Yb₂SnNbO₆ (C2/m) was studied in r²SCAN, where its Sn 5p electron count per atom (filled states) equals 0.9, its DOS-weighted average of E − EF over occupied Sn 5p states equals -5.49 eV, its Nb 4d electron count per atom (filled states) equals 2.5, its DOS-weighted average of E − EF over occupied Nb 4d states equals -6.01 eV, its O 2p electron count per atom (filled states) equals 4.9 and its DOS-weighted average of E − EF over occupied O 2p states equals -4.69 eV.
Within r²SCAN, Sr4TiN4 (P-1) is found to have a hole eff. mass (25° from [111̄]) of 1.1 m0, a hole eff. mass (21° from [11̄0]) of 1.4 m0 and a hole eff. mass (15° from [11̄1]) of 4.0 m0.
Within r²SCAN, BaYInO4 (P21/c) is found to have a Ba 5p electron count per atom (filled states) of 5.9, a band center ε_5p − E_VBM of occupied Ba states of -10.61 eV, an Y 4d electron count per atom (filled states) of 1.2, a band center ε_4d − E_VBM of occupied Y states of -2.17 eV, an In 5s electron count per atom (filled states) of 0.5 and a band center ε_5s − E_VBM of occupied In states of -4.88 eV.
Within r²SCAN+U, Na₂TlPuBr₈ (P2/m) is found to have an E_above_hull of 31 meV/atom and a calculated density of 4.75 g/cm^3.
TaRuSe₄ (Pmn2₁) was studied in r²SCAN+rVV10, where its average Ru Bader charge equals 0.37 e, its average Ta Bader charge equals 1.78 e and its average Se Bader charge equals -0.54 e.
Within r²SCAN+rVV10, CsHf₂Br₉ (P2/c) is found to have a mean atomic volume of 33.0 Å^3/atom.
Within r²SCAN+rVV10 shifted to the HSE06 gap, MgSO₄·5H₂O (P1̄) is found to have an absorption threshold for vertical transitions at α = 1 μm⁻¹ of 8.06 eV, a calculated onset energy in excess of the band gap Eg of 0.64 eV, an absorption threshold for vertical transitions at α = 10 μm⁻¹ of 9.42 eV, an α_direct at λ = 589 nm of 0.00 per μm and an ideal PCE at 0.5 μm absorber thickness (direct transitions only) of 0.0 %.
C₂₂H₃₂S₄ (P1̄) was studied in r²SCAN+rVV10, where its rigidity modulus equals 5.1 GPa, its Young's modulus E equals 13.5 GPa, its Poisson's coefficient ν equals 0.32, its calculated density equals 1.39 g/cm^3, its incompressibility K equals 11.4 GPa and its universal anisotropy index A^U equals 6.2.
LaSc₂ (C2/m) was studied in r²SCAN, where its formation energy per atom equals 0.08 eV atom⁻¹.
rock-salt lanthanum monotelluride (Fm3̄m) was studied in r²SCAN+rVV10, where its perceptual lightness L* equals 54, its a* equals 10, its b* equals 21 and its chroma (C*ab) equals 23.
CaLa₂Ag₃ (P4/mmm) was studied in r²SCAN, where its hyperbolic bandwidth equals 0.00 eV and its average interband ε₂ between 800 and 2500 nm equals 29.
LaPd2Cu3 (Cmmm) was studied in r²SCAN, where its formation energy per atom equals -0.47 eV atom⁻¹.